Computed values

LAK on r²SCAN geometries predicts that heavily doped GaP (F-43m) with 3.12% substitution of Ga by Sc ([Sc] = 7.7×10²⁰ cm⁻³) (neutral dopants in a periodic supercell, undoped r2SCAN lattice parameters, without SOC) (remark: not checked against measurements) has an energy of the conduction valley at L relative to the band edge (undoped host) of 0.230 eV, a change on doping in the energy of the conduction valley at L relative to the band edge of 0.161 eV, an energy of the conduction valley at Γ relative to the band edge (undoped host) of 0.665 eV and a change on doping in the energy of the conduction valley at Γ relative to the band edge of 0.155 eV.
TASK on r²SCAN geometries gives AlSb (F-43m) with O on 1.56% of the Sb sites (2.7×10²⁰ cm⁻³) (periodic array of neutral dopants, at the undoped r2SCAN+rVV10 lattice, site symmetry 3m, no spin-orbit coupling) (remark: not checked against measurements) an energy of the conduction valley at L relative to the band edge (undoped host) of 0.373 eV, a change on doping in the energy of the conduction valley at L relative to the band edge of 0.017 eV, an energy of the conduction valley at Γ relative to the band edge (undoped host) of 0.956 eV and a change on doping in the energy of the conduction valley at Γ relative to the band edge of 0.012 eV.
LAK on r²SCAN geometries predicts that GaSb (F-43m) with Sc on 3.12% of the Ga sites (5.5×10²⁰ cm⁻³) (periodic array of neutral dopants, at the undoped r2SCAN+rVV10 lattice, no spin-orbit coupling) (remark: not checked against measurements) has an energy of the conduction valley at L relative to the band edge (undoped host) of 0.126 eV, a change on doping in the energy of the conduction valley at L relative to the band edge of -0.021 eV, an energy of the conduction valley at 0.81 of the way from Γ to X relative to the band edge (undoped host) of 0.455 eV and a change on doping in the energy of the conduction valley at 0.81 of the way from Γ to X relative to the band edge of -0.101 eV.
HSE06 on r²SCAN geometries predicts that SiGe (space group F-43m) doped with S to 1.5×10²¹ cm⁻³ (6.25% substitution of Si) (non-SOC calculation, atomically ordered alloy, regular array of charge-neutral dopants, local symmetry -43m, undoped lattice constants from r2SCAN) (remark: not checked against measurements; another form is close in energy, and other methods may prefer it; its carriers are neither clearly free nor bound) has an energy of the conduction valley at L relative to the band edge (undoped host) of 0.426 eV.
HSE06 on r²SCAN geometries predicts that GaP (space group F-43m) doped with Se to 1.5×10²¹ cm⁻³ (6.25% substitution of P) (neutral dopants in a periodic supercell, undoped r2SCAN lattice parameters, without SOC) (remark: not checked against measurements) has an energy of the conduction valley at L relative to the band edge (undoped host) of 0.238 eV, a change on doping in the energy of the conduction valley at L relative to the band edge of 0.072 eV, an energy of the conduction valley at Γ relative to the band edge (undoped host) of 0.505 eV and a change on doping in the energy of the conduction valley at Γ relative to the band edge of -0.003 eV.
DFT-r2SCAN gives heavily doped SiGe (F-43m) with 3.12% substitution of Si by Se ([Se] = 7.3×10²⁰ cm⁻³) (non-SOC calculation, atomically ordered alloy, regular array of charge-neutral dopants, local symmetry -43m, undoped lattice constants from r2SCAN) (remark: not checked against measurements; its carriers are neither clearly free nor bound) an energy of the conduction valley at L relative to the band edge (undoped host) of 0.421 eV.
DFT-r2SCAN gives AlSb (F-43m) with Ge on 6.25% of the Al sites (1.1×10²¹ cm⁻³) (periodic array of neutral dopants, at the undoped r2SCAN+rVV10 lattice, no spin-orbit coupling) (remark: not checked against measurements) an energy of the conduction valley at L relative to the band edge (undoped host) of 0.229 eV and an energy of the conduction valley at Γ relative to the band edge (undoped host) of 0.626 eV.
LAK on r²SCAN geometries gives heavily doped GaP (F-43m) with 3.12% substitution of P by Si ([Si] = 7.7×10²⁰ cm⁻³) (neutral dopants in a periodic supercell, undoped r2SCAN lattice parameters, without SOC) (remark: not checked against measurements) an energy of the conduction valley at L relative to the band edge (undoped host) of 0.230 eV, a change on doping in the energy of the conduction valley at L relative to the band edge of 0.008 eV, an energy of the conduction valley at Γ relative to the band edge (undoped host) of 0.665 eV and a change on doping in the energy of the conduction valley at Γ relative to the band edge of 0.078 eV.
HSE06 on r²SCAN geometries gives GaAs (space group F-43m) doped with Tl to 1.4×10²¹ cm⁻³ (6.25% substitution of Ga) (neutral dopants in a periodic supercell, undoped r2SCAN lattice parameters, without SOC) (remark: not checked against measurements) an energy of the conduction valley at L relative to the band edge (undoped host) of 0.414 eV and a change on doping in the energy of the conduction valley at L relative to the band edge of 0.005 eV.
TASK on r²SCAN geometries predicts that ZnTe (F-43m) with Cu on 6.25% of the Zn sites (1.1×10²¹ cm⁻³) (periodic array of neutral dopants, at the undoped r2SCAN+rVV10 lattice, no spin-orbit coupling) (remark: not checked against measurements) has an energy of the conduction valley at L relative to the band edge (undoped host) of 0.263 eV and a change on doping in the energy of the conduction valley at L relative to the band edge of -0.007 eV.
HSE06 on r²SCAN geometries predicts that heavily doped AlSb (F-43m) with 3.12% substitution of Sb by C ([C] = 5.4×10²⁰ cm⁻³) (ordered doping with neutral centers, lattice parameters constrained to undoped r2SCAN+rVV10 values, excluding spin-orbit coupling) (remark: not checked against measurements) has an energy of the conduction valley at L relative to the band edge (undoped host) of 0.191 eV, a change on doping in the energy of the conduction valley at L relative to the band edge of -0.030 eV, an energy of the conduction valley at Γ relative to the band edge (undoped host) of 0.527 eV and a change on doping in the energy of the conduction valley at Γ relative to the band edge of 0.005 eV.